Within r2SCAN, Zr3Te2S2Se2 (Cm) (remark: doubtful: it includes the strain energy of another functional's geometry) is found to have a formation energy referenced to the Cm phases of Zr3S4Se2 and Zr3Te4Se2 of 10.15 meV/atom.